amorphous Ga-Zn oxide (Ga:Zn = 1:5), Zn atom (bonded to 4 O; 3.06 Å from the defect) at interstitial H (charge -1; as a hydroxyl; nearest metals Zn at 2.5 Å, Zn at 2.6 Å, Zn at 2.7 Å, Zn at 2.8 Å and Zn at 2.9 Å) by LAK on r²SCAN geometries (remark: such values missed their lab check; a learned potential made the glass; metals trap two of the electrons, and in HSE06 such forms are almost never as stable as charge +1; includes a lasting rearrangement of the glass) -> ⁶⁷Zn C_Q 33.7 MHz
amorphous InZnO_x (In/Zn = 1/2), Zn atom (bonded to 4 O; 3.88 Å from the defect) at an O vacancy (charge 0; the missing O was bonded to 2 In and 2 Zn; nearest metals Zn at 2.1 Å, Zn at 2.2 Å, In at 2.3 Å, In at 2.6 Å and Zn at 3.3 Å) by r2SCAN (remark: such values missed their lab check; a learned potential made the glass; the sign means little, as η is near 1) -> ⁶⁷Zn C_Q -8.4 MHz, electric-field-gradient (EFG) asymmetry η 0.91
amorphous InZnO_x (In/Zn = 2/1), Zn atom (neighbours O at 1.96, 1.97, 2.01 and 2.02 Å; nearest metal Zn at 2.75 Å; 2.35 Å from the defect) at interstitial H (charge +1; as a hydroxyl; nearest metals Zn at 2.3 Å, In at 2.6 Å, In at 2.7 Å, In at 2.7 Å and In at 2.8 Å) by HSE06 on r²SCAN geometries (remark: such values missed their lab check; a learned potential made the glass; the structure isn't a minimum in HSE06) -> ⁶⁷Zn C_Q -16.0 MHz, electric-field-gradient (EFG) asymmetry η 0.15
amorphous InZnO_x (In/Zn = 1/5), Zn atom (bonded to 4 O at 1.94 to 1.99 Å), pristine structure from quench run 4 by HSE06 on r²SCAN geometries (remark: such values missed their lab check; a learned potential made the glass) -> ⁶⁷Zn C_Q 8.4 MHz
amorphous mixed oxide of indium, gallium and zinc in the atomic proportions 1:3:6, Zn atom (bonded to 4 O; 2.99 Å from the defect) at an O vacancy with one H 2.9 Å away (charge -1; as H on metal; the missing O was bonded to 1 Ga and 3 Zn; the metals nearest to the vacant site are Zn at 1.7 Å, Ga at 1.7 Å, Zn at 1.7 Å, Zn at 2.6 Å and Zn at 2.9 Å) by r2SCAN (remark: such values missed their lab check; a learned potential made the glass; metals trap two of the electrons, and in HSE06 such forms are almost never as stable as charge +1) -> ⁶⁷Zn C_Q -19.0 MHz, electric-field-gradient (EFG) asymmetry η 0.65
amorphous Ga-Zn oxide (Ga:Zn = 1:2), Zn atom (neighbours O at 1.90, 1.99 and 2.00 Å; H at 1.68 Å; nearest metal Zn at 2.56 Å; 1.68 Å from the defect) at interstitial H (charge -1; as H on metal; nearest metals Zn at 1.7 Å, Zn at 1.7 Å, Zn at 2.6 Å, Ga at 2.7 Å and Zn at 2.7 Å) by r2SCAN (remark: such values missed their lab check; a learned potential made the glass; usually not the lowest form at this charge; the sign means little, as η is near 1) -> ⁶⁷Zn C_Q 18.9 MHz, electric-field-gradient (EFG) asymmetry η 0.85
amorphous mixed oxide of indium, gallium and zinc in the atomic proportions 3:1:2, Zn atom (bonded to 4 O; 3.31 Å from the defect) at interstitial H (charge -1; as H on metal; nearest metals In at 1.9 Å, In at 2.0 Å, Zn at 2.3 Å, Zn at 2.8 Å and In at 3.2 Å) by r2SCAN (remark: such values missed their lab check; a learned potential made the glass; usually not the lowest form at this charge) -> ⁶⁷Zn C_Q 10.9 MHz, electric-field-gradient (EFG) asymmetry η 0.72
amorphous GaZnO_x (Ga/Zn = 1/1), Zn atom (bonded to 4 O; 3.82 Å from the defect) at an O vacancy with one H 2.2 Å away (charge -1; as H on metal; the missing O was bonded to 1 Ga and 3 Zn; the metals nearest to the vacant site are Zn at 1.5 Å, Zn at 1.9 Å, Zn at 2.1 Å, Ga at 2.3 Å and Ga at 3.4 Å) by LAK on r²SCAN geometries (remark: such values missed their lab check; a learned potential made the glass; the structure isn't a minimum in HSE06; metals trap two of the electrons) -> ⁶⁷Zn C_Q 31.2 MHz